formula; space group; case; method; remark; result
Y3RhGa3Si2; P-62m; -; r²SCAN; -; "a-axis length 6.869 Å; length of lattice vector c 4.199 Å; theoretical density 6.146 g cm⁻³; mean NN distance 2.723 Å; shortest interatomic distance 2.656 Å"
AuCu2Zn; I4/mmm; In substituting for Au, 1 in 8; r²SCAN; -; "a-axis length 3.817 Å; length of lattice vector c 7.511 Å; average distance from the dopant site to its 12 nearest neighbors 2.712 Å; relative change in volume per atom 0.915 %"
trigonal WMoCu2Al8 intermetallic; No. 149; -; r²SCAN; -; "a-axis length 4.887 Å; length of lattice vector c 8.509 Å"
monoclinic NiPt intermetallic; No. 12; Co dopant on a Ni site (Co_Ni) (next to 4 Ni and 8 Pt), sublattice concentration 1/16; r²SCAN; -; "a-axis length 5.334 Å; unit cell dimension b 5.329 Å; length of lattice vector c 7.879 Å; average distance from the dopant site to its 12 nearest neighbors 2.655 Å; relative change in volume per atom 0.271 %"
triclinic iron aluminum silicide (Fe3Al2Si3); No. 2; Te dopant on an Al site (Te_Al) (13-fold site), sublattice concentration 1/8; r²SCAN; doubtful; "a-axis length 4.581 Å; unit cell dimension b 6.404 Å; length of lattice vector c 7.501 Å; average distance from the dopant site to its 13 nearest neighbors 2.759 Å; relative change in volume per atom 3.737 %"
SrMgZn; P31m; -; r²SCAN; -; "a-axis length 7.995 Å; length of lattice vector c 4.510 Å"
hexagonal manganese germanide (Mn3Ge); No. 194; Be dopant on a Ge site (Be_Ge), x_Be = 8.33%; PBEsol; -; "a-axis length 5.061 Å; length of lattice vector c 4.086 Å; average distance from the dopant site to its 12 nearest neighbors 2.467 Å; relative change in volume per atom -1.364 %"
Hf2C; Fd-3m; Ti substituting for Hf, 1 in 32; r²SCAN; -; "a-axis length 9.227 Å; average distance from the dopant site to its 3 nearest neighbors 2.155 Å; relative change in volume per atom -0.527 %"
monoclinic Ca6Au5Cu intermetallic; No. 12; -; r²SCAN; -; "a-axis length 5.088 Å; unit cell dimension b 15.28 Å; length of lattice vector c 7.173 Å"
cubic ruthenium oxide (RuO2); No. 205; Si dopant on a Ru site (Si_Ru), sublattice concentration 1/8; r²SCAN; -; "a-axis length 4.797 Å; average distance from the dopant site to its 6 nearest neighbors 1.841 Å; relative change in volume per atom -2.522 %"
rhombohedral Ca4Mg3 intermetallic; No. 148; -; r²SCAN; -; "a-axis length 15.09 Å; length of lattice vector c 7.006 Å; theoretical density 1.682 g cm⁻³; mean NN distance 3.438 Å; shortest interatomic distance 3.433 Å"
triclinic Y6BiP2Te3; No. 2; -; PBEsol; -; "a-axis length 4.154 Å; unit cell dimension b 8.519 Å; length of lattice vector c 9.461 Å"
rhombohedral sodium aluminum nitride (NaAl11N12); No. 146; dopants on mutually distant sites; r²SCAN; -; "a-axis length 10.89 Å; length of lattice vector c 15.16 Å; shortest Na–Na distance 4.890 Å"
MnCoPtZn; F-43m; Au substituting for Co, 1 in 8; r²SCAN; -; "a-axis length 6.005 Å; average distance from the dopant site to its 8 nearest neighbors 2.669 Å; relative change in volume per atom 1.875 %"
rhombohedral Nb7Rh intermetallic; No. 166; -; r²SCAN; -; "a-axis length 9.271 Å; length of lattice vector c 11.20 Å"
trigonal Co8NiAg intermetallic; No. 156; -; r²SCAN; -; "a-axis length 2.526 Å; length of lattice vector c 20.64 Å"